DFT results

crystal & symmetry & system & theory & DOS within ~0.2 eV of E$_{F}$ [states/eV per atom] & strain-induced change in total energy [meV atom⁻¹] & half-trace of the in-plane stress tensor (compression negative) [GPa] \\
\hline
orthorhombic Al$_{3}$Ni$_{5}$ & Cmmm, no. 65 & +2% biaxial strain in the (100) plane & DFT (LDA) & 0.509 & 4.035 & 2.243 \\